At the r²SCAN+rVV10 level, a surface In atom (bonded to 4 O and F, and to Cl of the adsorbate; 1.2 Å below the adsorbate-free surface's top heavy atom) beside reacted SiMe3Cl (split into C3H9FSi (with F from the slab, with no bond to the surface) and Cl (on In)) on fluorinated (111) surface of cubic bixbyite In₂O₃ with 3.4 bridging F atoms per nm² (adsorbate coverage of 0.56 per nm²) (remark: other products may be lower) shows a smallest bonded In–O distance of 2.09 angstrom, a longest In-O bond distance of 2.24 angstrom, an indium–fluorine bond length of 2.29 angstrom and a surface–adsorbate In–Cl bond length of 2.62 angstrom.